| Compound | Space group | Functional | Result |
|---|---|---|---|
| Cs2Rb3AgO2Te | Pmm2 | MACE-MPA-0 (machine-learned potential) | shear modulus (VRH average) 8.36 GPa; modulus of elasticity (Hill average) 21.78 GPa; highest Gamma-point phonon wavenumber of the calculated cell 504.2 cm^-1; E_mix (ref. Cs5AgO2Te and Rb5AgO2Te, both P4/mmm) 2.634 meV/atom; ν_H 0.303; longitudinal wave speed c_L in a polycrystal 2.751 km/s |
| Ge5C3 | I-42m | PBEsol | shear modulus (VRH average) 107.1 GPa; modulus of elasticity (Hill average) 255.2 GPa; elastic stiffness constant C11 244.5 GPa; elastic stiffness constant C12 83.01 GPa; elastic stiffness constant C13 87.68 GPa |
| ScNaF4 | P4/mmm | PBEsol | shear modulus (VRH average) 42.95 GPa; modulus of elasticity (Hill average) 110.1 GPa; elastic stiffness constant C11 183.7 GPa; elastic stiffness constant C12 94.36 GPa; elastic stiffness constant C13 28.95 GPa |
| CsRbAuBi | Ama2 | PET-OMAD-S (machine-learned potential) | shear modulus (VRH average) 4.67 GPa; modulus of elasticity (Hill average) 12.63 GPa; ν_H 0.353; longitudinal wave speed c_L in a polycrystal 1.780 km/s; transverse elastic wave velocity in the polycrystal 0.849 km/s; Debye characteristic temperature from elastic data 83.09 K |